Ag2BiO3 (silver bismuth oxide) (Pnn2), Au atom occupying an Ag lattice site (3-fold site), sublattice concentration 1/8
functional: GW (G0W0@PBE)
calculated E_gap (HOMO-LUMO): 1.183 eV

TiMo intermetallic (Pmmn), (001) facet, 8.9 Å slab
functional: r2SCAN+rVV10
density of states within about 0.2 eV of the Fermi energy: 1.510 states/eV per atom

Ti3Mo2Al intermetallic (P4/mmm)
functional: PET-OMat-S (machine-learned potential)
remark: without LO-TO splitting
highest optical phonon frequency at Γ: 303 cm⁻¹

ordered Hg0.25Zn0.75S0.25Se0.75 (Cm)
functional: HSE06
calculated energy band gap: 1.54 eV

Rb3RhCl2F4 (C2/m)
functional: SevenNet-0 (machine-learned potential)
formation energy: -2.04 eV/atom

Ti2Co3Al (Cmmm), Mo substituting for Ti, 1 in 8
functional: r2SCAN
substitution energy E_sub: 1.30 eV

Sr3YZn4 (P4/mmm), (110) surface, 10.6 Å film
functional: PET-MAD-S 1.6 (machine-learned potential)
surface energy γ: 0.67 J/m^2

Nb2Mn3Pt intermetallic (P63/mmc), Pd atom occupying a Pt lattice site, sublattice concentration 1/6
functional: PBEsol
substitution energy E_sub: 0.95 eV

Pt3Cu2 (C2/m)
functional: MS1
density of states within about 0.4 eV of the Fermi energy: 0.775 states/eV per atom

HfTi4NbN6 (hafnium titanium niobium nitride) (P4mm), neutral Nb on the Ti site (site 1 of 4), simulation box of 48 atoms
functional: HISS
density of states within about 0.4 eV of the Fermi energy: 0.309 states/eV per atom

LaCuGa intermetallic (P31m), neutral H interstitial, 27-atom cell, chemical potentials of the pure elements
functional: N12
remark: doubtful: it includes the strain energy of another functional's geometry
ΔE_f: -0.31 eV

ordered Ga0.75Al0.25P0.5As0.5 (Cmm2), neutral Ga on the As site, 32-atom cell, chemical potentials of the pure elements
functional: LDA
remark: doubtful: it includes the strain energy of another functional's geometry
ΔE_f: 2.38 eV

TiO (P-62m)
functional: GFN1-xTB (tight binding)
remark: doubtful: the average over energy may be far from the value at the Fermi level itself, and can even change the other way
density of states within about 0.4 eV of the Fermi energy: 1.485 states/eV per atom

V8Cr (I4/mmm), (100) surface, 8.8 Å film
functional: HSE06
work function: 3.68 eV

PdIn3 intermetallic (Cmcm)
functional: SCAN
density of states within about 0.4 eV of the Fermi energy: 0.322 states/eV per atom

RhCu3 intermetallic (I4/mmm)
functional: r2SCAN
density of states within about 0.2 eV of the Fermi energy: 0.598 states/eV per atom
Fermi-surface average of v_F: 2.305 10⁵ m/s

InClBr2 (P1), Te atom occupying a Cl lattice site (site 2 of 2), sublattice concentration 1/8
functional: r2SCAN+D4
remark: doubtful: it includes the strain energy of another functional's geometry
substitution energy E_sub: 2.49 eV

Al5PAsSb3 (R3m)
functional: HSE12
calculated energy band gap: 1.27 eV

Hf4CrN3 (hafnium chromium nitride) (P63/mmc)
functional: PBEsol
bulk modulus B_0: 188 GPa

ordered BeHgS0.5Te1.5 (Pmm2), Ga atom occupying a Be lattice site (next to 4 Te), sublattice concentration 1/8
functional: r2SCAN
lattice constant a: 4.095 Å
b lattice parameter: 4.242 Å
c-axis lattice parameter: 12.36 Å
mean dopant-site bond length (CN = 4): 2.677 Å
ΔV/V (per-atom volumes): 2.426 %

V4W (R-3m), (0001) surface, 13.0 Å film
functional: r2SCAN
mean distance to the closest neighbouring atom: 2.487 Å
film thickness t from the outermost nuclear positions: 11.51 Å
minimum interatomic distance: 2.331 Å

Zr2Ti2N3 (zirconium titanium nitride) (C2/m), (001) facet, 10.2 Å slab
functional: MACE-MPA-0 (machine-learned potential)
surface energy γ: 1.82 J/m^2

MgBe2P2 (magnesium beryllium phosphide) (P-3m1), (11-20) facet, 12.7 Å slab
functional: HSEsol
calculated energy band gap: 1.37 eV

α-HGaO2(010) slab, 7.4 Å slab
functional: r2SCAN
calculated energy band gap: 3.22 eV
experiment: HGaO2 (α, Pnma): optical gap 5.27 eV (direct allowed transition, sol-gel dip-coated film on quartz, UV-VIS absorption)

HfMn2P2 (hafnium manganese phosphide) (I4/mmm), (100) facet, 3.8 Å slab
functional: r2SCAN
work function: 4.44 eV

LiScPb2O6 (R3), In substituting for Pb (site 1 of 2), 7.14% In
functional: TASK
cell spin magnetic moment: 1 μ_B
maximum spin magnetic moment on a single atom: 0.148 μ_B

RuAgO3 (ruthenium silver oxide) (Pmmm)
functional: PBEsol+DMFT
maximum dynamically screened moment of a d shell in the paramagnetic state: 0.441 μ_B
instantaneous d-shell moment (maximum over sites): 1.611 μ_B

BeB2C2 (Pmmn)
functional: HSE06
calculated widest gap in the density of states around E_F: 1.086 eV
calculated E_gap (HOMO-LUMO): 1.086 eV

CuHg2AlSe4 (copper mercury aluminum selenide) (I-4)
functional: HSE06
formation energy: -0.56 eV/atom

CaMgZn2Se4 (calcium magnesium zinc selenide) (Amm2)
functional: r2SCAN
CBM effective mass: 0.20 m_0

BeAg2GeSe4 (I-4), Bi substituting for Se, 1 in 16
functional: mBEEF
remark: doubtful: it includes the strain energy of another functional's geometry
substitution energy E_sub: 2.04 eV

K2Rb3AuO2Te (Pmm2)
functional: HSE06
bulk modulus B_0: 22 GPa